Task: estimate the r2SCAN result for NiSi (space group Pnma) (MnP-type structure, axes b < a < c, in biaxial tension in (100), equal strains in the plane, free along its normal).
Answer: shortest Ni-Si distance (among the unstrained crystal's neighbours, at the highest stress) 2.32 Å and longest Ni-Si distance (among the unstrained crystal's neighbours, at the highest stress) 2.42 Å